First-principles data

Ta solute at the (10-13)[1-210] symmetrical tilt grain boundary in hcp Ru, one solute atom per 0.67 nm² by DFT-PBEsol (remark: only its sign in r2SCAN was checked against measurements) → Rice-Wang change in work of separation per solute atom, solute left in its as-cleaved position (negative if embrittling) 0.29 eV
Al-doped rutile TiO2 with 2 Al replacing Ti and 1 O vacancy per 16 formula units, lowest arrangement found, (110) film clamped to the lattice of MoO2, space group P1, the ideal rutile cell's axes a ≤ b by DFT-PBEsol (remark: the same calculation in PBEsol on the r2SCAN+rVV10 structure missed its lab check; the rutile cell can't hold a distortion that may lower it; for one orientation of the dopants) → high-frequency dielectric constant along a 5.73, high-frequency dielectric constant along b 5.72, c-axis electronic dielectric constant 7.30
α-quartz GeO2, Mo replacing Ge by r2SCAN with HSE06 band edges (remark: such peaks were too low in GaN) → PL band maximum ħω_max for radiative capture of a VBM hole in charge state +1 1.74 eV
C14 Al2Hf in P63/mmc, r2SCAN structure by LAK + Boltzmann transport with a constant mean free path (remark: the same calculation in r2SCAN missed its lab check; a component's sign depends on the scattering that is assumed) → weak-field ordinary Hall coefficient at 295 K with the magnetic field along the a axis 5.11 ×10⁻¹⁰ m³/C, 295 K low-field ordinary Hall coefficient (B along c, electrons negative, holes positive) 0.039 ×10⁻¹⁰ m³/C, orientationally averaged weak-field ordinary Hall coefficient at 295 K 3.42 ×10⁻¹⁰ m³/C
cubic Y2O3 in Ia-3, interstitial O next to interstitial O, charge 0 by DFT-r2SCAN (remark: such values missed their lab check) → initial-state shift in O 1s core-electron binding energy (ΔCEBE) from its perfect-crystal value, for a single atom 3.7 Å from the defect center -0.08 eV, initial-state O 1s core-level binding-energy shift relative to the perfect crystal (single atom 3.8 Å from the defect center, lower value of the 2 inequivalent sites at that distance) -0.14 eV, initial-state ΔE_B(O 1s) w.r.t. perfect crystal (one atom at r = 3.8 Å from defect center, higher-valued of 2 site types at this r) 0.09 eV, initial-state shift in O 1s core-electron binding energy (ΔCEBE) from its perfect-crystal value, for a single atom 4.2 Å from the defect center -0.15 eV, initial-state shift in O 1s core-electron binding energy (ΔCEBE) from its perfect-crystal value, for a single atom 4.3 Å from the defect center -0.05 eV
Ge in Fd-3m, interstitial Cl at the 30° Shockley partial, Burgers vector 1/6⟨112⟩, line along ⟨110⟩, glide plane (111), core structure: glide set, with its core atoms paired along the line, one defect per 16.1 Å of line by DFT-r2SCAN (remark: this method missed its lab check in Si) → defect–dislocation binding energy at E_F = E_V + 0.09 eV, positive for attraction 2.11 eV, defect–dislocation binding energy at E_F = E_V + 0.23 eV, positive for attraction 2.39 eV
Ga-substituted polar orthorhombic Hf0.5Zr0.5O2 with Ga on 12.5% of cation sites and 3.12% of the O sites vacant to compensate it, (111) film at +2% biaxial strain, one quasi-random Hf14Zr14Ga4O62 cell, single domain, axis 1 the long one and 3 along the polarization as counted from fluorite by r2SCAN+rVV10 (remark: the polar phase is strongly distorted) → clamped-ion piezoelectric constant e33 0.38 C m⁻², e33 (internal-strain contribution) -1.91 C m⁻², C33 at fixed internal atomic coordinates 424 GPa
gas-phase ligand exchange Rh(CH2CHCHCH2)Cp + Al(CH3)3 → Rh(CH2CHCHCH2)(CH3) + Al(CH3)2Cp by ωB97M-V//ωB97X-D3(BJ) → Eckart tunneling correction factor for the highest transition state at 100 °C 1, Eckart tunneling correction factor for the highest transition state at 200 °C 1, Eckart tunneling correction factor for the highest transition state at 300 °C 1, Eckart tunneling correction factor for the highest transition state at 400 °C 1
Zr(NMe2)4 adsorbed on bare monoclinic HfO2(-111), coverage 0.76 per nm², intact by r2SCAN+rVV10 (remark: not checked against measurements) → E_ad (negative values indicate attraction to the surface) -3.87 eV
thermal atomic layer deposition of CoSi from CoCl2 followed by SiH3N(CH3)2 on the mixed Co/Si-terminated CoSi(100) surface, doses: 10 Pa for 2 s then 100 Pa for 10 s, with 5 s purges by a mean-field microkinetic model on r2SCAN+rVV10//rev-vdW-DF2 (worse than guessing on published processes) (remark: this model missed its lab check; growth from the precursor alone may be false; some by-products' volatility is assumed; saturation is unsure, as dense layers rebuild the surface; the slab's lower magnetic state isn't used; self-limited growth, off the film's composition, with solid C favoured) → net Co growth per cycle at 300 °C 4.9 atoms/nm², net Si growth per cycle at 300 °C 9.8 atoms/nm²
Si-substituted Pca2₁ ZrO2, 6.25% of cation sites, clamped to the polar phase's (111) plane at -2% biaxial strain, in its own lowest orientation, one quasi-random Zr30Si2O64 cell by r2SCAN+rVV10 (remark: not checked against measurements; the best-oriented polar phase is strongly distorted) → calculated E_gap (counting any defect levels) 4.4 eV
amorphous SiO2 surface with an OH density of 4.1 nm⁻², reaction O-H* + Ru(PhEt)(Et-chd) → O-Ru(Et-chd)(PhEt·H)* (Ru(PhEt)(Et-chd) = (1-ethyl-1,4-cyclohexadiene)(ethylbenzene)ruthenium), 1.45 nm² cell, gas at 10 Pa by transition-state theory on optB88-vdW//r2SCAN+rVV10 (remark: r2SCAN+rVV10 missed its lab check on sticking probabilities; a lower path may exist; an approximate top, which may be no true saddle; one patch of a glass that a learned potential made; the adsorbed and transition states count from slightly different forms of the surface; the slab has a lower form; with estimated vibrations) → log10 of the first-order rate constant for reaction of the adsorbed species, in s⁻¹, at 250 °C 1.3